formula; space group; system; method; result; measured
Hf₃C₂O; C2/m, monoclinic; (102̄) surface plane; PBEsol; surface energy 1.91 J/m²; -
trigonal Ti₂C; R3̄m, rhombohedral; -; r2SCAN; bulk modulus 143 GPa; -
Ag2HgGeS4; I-4; -; HSE06; calculated band gap 1.57 eV; -
Ni2CrSe4; Imma; -; r2SCAN; volume 18.7 Å³ per atom; -
Sc2NiAs; P21/m; gap: HSE06, wavelength: 193, period: 100, width: 30, height: 150; r2SCAN+rVV10, with independent particles; "film's refractive index n at 193 nm 1.58; film's extinction coefficient k at 193 nm 1.83"; -
Gd₂Ru₃Al; P6₃/mmc, hexagonal; (101̄1) surface plane; r2SCAN; surface energy 1.71 J/m²; -
Tl₂CdSnTe₄; I4̄2m, tetragonal; -; r2SCAN+rVV10; "lattice thermal conductivity along a at 300 K by the Boltzmann equation in r2SCAN 0.25 W/(m K); lattice thermal conductivity along b at 300 K by the Boltzmann equation in r2SCAN 0.25 W/(m K); lattice thermal conductivity along c at 300 K by the Boltzmann equation in r2SCAN 0.59 W/(m K); free path beyond which half of the heat is carried at 300 K by the Boltzmann equation in r2SCAN 3.8 nm; mean lattice thermal conductivity with one isotope of each element at 300 K by the Boltzmann equation in r2SCAN 0.37 W/(m K); share of the heat-carrying phonons' scattering that is by four-phonon collisions at 300 K by the Boltzmann equation in r2SCAN 29.0 %"; -
YAuIn; P-62m; -; the Boltzmann equation for a metal (r2SCAN, scaled by Ziman's formula, with PBEsol's spin-orbit correction); phonon-limited resistivity at 77 K by Ziman's formula in r2SCAN, with any correction for spin-orbit coupling 8.92 μΩ cm; -
Bi2OS2; C2/m; -; r2SCAN+rVV10; volume 23.3 Å³ per atom; -
Rb₂Sc₂In₂O₇; P3̄1m, trigonal; (112̄1) surface plane; r2SCAN; surface energy 0.97 J/m²; -
K₂TiHF₇; P2₁/m, monoclinic; (001) surface plane; r2SCAN+U+rVV10; ionization potential 9.20 eV; -
Cu₂HgSnTeS₃; Cm, monoclinic; -; r2SCAN+rVV10; "shear modulus 22 GPa; Young's modulus 59 GPa"; -
alpha-V₂O₅; -; -; r2SCAN+U; bulk modulus 64 GPa; bulk modulus 50 GPa
Sc₂FeC₂; C2/m, monoclinic; -; r2SCAN; volume 13.4 Å³ per atom; -
ilmenite-type LiNbO₃; R3̄, rhombohedral; -; rev-vdW-DF2; net magnetic moment 0.00 μB per atom; -
MgCd₂Te₃; Cc, monoclinic; temperature: 300, mass of: Cd, mass: 200.6; Boltzmann equation in r2SCAN+rVV10, with Cd's mass set to 200.6; "share of the heat-carrying phonons' scattering that is by four-phonon collisions at 300 K by the Boltzmann equation in r2SCAN, with one element's mass changed 21.0 %; free path beyond which half of the heat is carried at 300 K by the Boltzmann equation in r2SCAN, with one element's mass changed 167.4 nm; lattice thermal conductivity along a at 300 K by the Boltzmann equation in r2SCAN, with one element's mass changed 2.42 W/(m K); lattice thermal conductivity along b at 300 K by the Boltzmann equation in r2SCAN, with one element's mass changed 2.29 W/(m K); lattice thermal conductivity along c at 300 K by the Boltzmann equation in r2SCAN, with one element's mass changed 2.59 W/(m K)"; -